{"formula": "V₃Ru", "sg": "Pm3̄n", "xc": "mBEEF", "volume [Å³/atom]": 13}